crystal	symmetry	system	method	remark	formation energy [eV/atom]
Sb4Se3Te3	Cm	sheet, 1 layer	PET-OMAD-S (machine-learned potential)	doubtful: it includes the strain energy of another functional's geometry	-0.14
ordered HfSe$_{0.5}$S$_{1.5}$	-	freestanding sheet	TPSS	doubtful: it includes the strain energy of another functional's geometry	-1.57
tetragonal BaO$_{10}$	No. 124	-	PBE+D3(BJ)	-	-0.46
tetragonal Al$_3$Sn	No. 139	-	DFT (PBE)	-	0.18
orthorhombic ordered Sn$_{0.5}$Si$_{0.5}$O$_2$	No. 71	-	r2SCAN+rVV10	-	-2.31
MnRuAs	P-62m	-	r2SCAN meta-GGA	doubtful: it includes the strain energy of another functional's geometry	-0.40
orthorhombic Pb$_4$S$_2$TeSe	No. 42	-	r2SCAN meta-GGA	-	-0.58
cubic VNiSi	No. 216	-	AM05	doubtful: it includes the strain energy of another functional's geometry	-0.36